{"formula": "AlB2-type TiB2", "sg": "P6/mmm", "xc": "DFT-PBEsol", "density of states within about 0.2 eV of the Fermi level [states/eV per atom]": 0.131}
{"formula": "monoclinic Be3ZnO3Te", "sg": "Pm", "xc": "rSCAN", "density of states within about 0.2 eV of the Fermi level [states/eV per atom]": 0.077}
{"formula": "CuZnO2", "sg": "P3m1", "xc": "RPBE", "density of states within about 0.2 eV of the Fermi level [states/eV per atom]": 0.763, "mean Fermi velocity [10⁵ m/s]": 1.904}
{"formula": "L12 Pt3Sn", "case": "external pressure of 6 GPa", "xc": "DFT-r2SCAN", "density of states within about 0.2 eV of the Fermi level [states/eV per atom]": 0.276, "mean Fermi velocity [10⁵ m/s]": 3.347, "melting point [K]": 1594, "experiment": "Pt3Sn (Pm-3m) at ambient pressure: melting point 1406 °C, or 1679 K (approximate, congruent, thermal analysis)"}
{"formula": "L12 lanthanum tristannide", "case": "+2.25% [001] uniaxial strain", "xc": "DFT-PBEsol", "remark": "doubtful", "density of states within about 0.2 eV of the Fermi level [states/eV per atom]": 0.602, "mean Fermi velocity [10⁵ m/s]": 6.042}
{"formula": "tetragonal NbW2Mo", "sg": "P4mm", "xc": "DFT-PBE", "density of states within about 0.2 eV of the Fermi level [states/eV per atom]": 0.451, "mean Fermi velocity [10⁵ m/s]": 7.401}
{"formula": "tetragonal Ca2AuInO4", "sg": "P4/mmm", "xc": "r2SCAN+rVV10", "density of states within about 0.2 eV of the Fermi level [states/eV per atom]": 0.150}
{"formula": "hexagonal Co3Si2", "sg": "P-6m2", "case": "keeping the Ru3Si2 lattice", "xc": "DFT-PBEsol", "density of states within about 0.2 eV of the Fermi level [states/eV per atom]": 1.264, "spin polarisation near the Fermi level [%]": -52.23, "largest spin moment on one atom [μB]": 1.105}
{"formula": "B2 ruthenium aluminide", "case": "biaxially strained by +1.5% in the (111) plane, cell otherwise fixed", "xc": "DFT-PBEsol", "density of states within about 0.2 eV of the Fermi level [states/eV per atom]": 0.812, "mean Fermi velocity [10⁵ m/s]": 5.465, "energy relative to the unstrained cell [meV/atom]": 9.185, "mean in-plane stress, positive in tension [GPa]": 7.371}
{"formula": "trigonal Pt3TeSe5", "sg": "P3m1", "xc": "LDA (VWN)", "density of states within about 0.2 eV of the Fermi level [states/eV per atom]": 0.332}
{"formula": "tetragonal Nb2W2Mo", "sg": "I4/mmm", "xc": "LDA (VWN)", "density of states within about 0.2 eV of the Fermi level [states/eV per atom]": 0.531}
{"formula": "tetragonal ordered W0.875Mo0.125", "sg": "P-4m2", "case": "+3% [110] uniaxial strain", "xc": "DFT-PBEsol", "density of states within about 0.2 eV of the Fermi level [states/eV per atom]": 0.352, "energy relative to the unstrained cell [meV/atom]": 12.67, "uniaxial stress, positive in tension [GPa]": 8.532}
{"formula": "Mo2Rh3", "sg": "P-3m1", "case": "at 20 GPa", "xc": "DFT (LDA)", "density of states within about 0.2 eV of the Fermi level [states/eV per atom]": 1.219}
{"formula": "rhombohedral TaCr3Si4", "sg": "R3", "case": "uniaxial ε_[0001] = +3%, ε_⊥ = 0", "xc": "DFT-PBEsol", "density of states within about 0.2 eV of the Fermi level [states/eV per atom]": 0.922, "energy relative to the unstrained cell [meV/atom]": 12.62, "uniaxial stress, positive in tension [GPa]": 10.29}
{"formula": "rock-salt germanium carbide", "xc": "DFT-PBE", "density of states within about 0.2 eV of the Fermi level [states/eV per atom]": 0.415, "mean Fermi velocity [10⁵ m/s]": 6.841}
{"formula": "hexagonal molybdenum mononitride", "sg": "P63mc", "xc": "DFT-r2SCAN", "density of states within about 0.2 eV of the Fermi level [states/eV per atom]": 0.602}
{"formula": "titanium diselenide", "case": "nanosheet", "xc": "DFT-r2SCAN", "density of states within about 0.2 eV of the Fermi level [states/eV per atom]": 0.176}
{"formula": "tantalum diselenide", "case": "nanosheet", "xc": "DFT-PBEsol", "density of states within about 0.2 eV of the Fermi level [states/eV per atom]": 0.791}
{"formula": "Al", "sg": "Fm-3m", "xc": "DFT-PBEsol", "density of states within about 0.2 eV of the Fermi level [states/eV per atom]": 0.381, "mean Fermi velocity [10⁵ m/s]": 14.88}
{"formula": "hexagonal ZrMoN2", "sg": "P-6m2", "case": "biaxially strained by +3% in the (0001) plane, cell otherwise fixed", "xc": "DFT-r2SCAN", "density of states within about 0.2 eV of the Fermi level [states/eV per atom]": 0.199, "mean Fermi velocity [10⁵ m/s]": 2.208}
{"formula": "orthorhombic MoCo2B4", "sg": "Immm", "case": "-3% [001] uniaxial strain", "xc": "DFT-PBE", "density of states within about 0.2 eV of the Fermi level [states/eV per atom]": 0.269, "energy relative to the unstrained cell [meV/atom]": 13.04, "uniaxial stress, positive in tension [GPa]": -17.20}
{"formula": "FeGa2S4", "case": "sheet, +1.5% biaxial strain in its plane", "xc": "PBE+rVV10L", "density of states within about 0.2 eV of the Fermi level [states/eV per atom]": 0.563, "spin polarisation near the Fermi level [%]": -57.95, "largest spin moment on one atom [μB]": 3.336}
{"formula": "tetragonal Pt5InP", "sg": "P4/mmm", "xc": "LAK", "density of states within about 0.2 eV of the Fermi level [states/eV per atom]": 0.184}
{"formula": "monoclinic PdNiSn2", "sg": "P21/m", "xc": "DFT (LDA)", "density of states within about 0.2 eV of the Fermi level [states/eV per atom]": 0.356}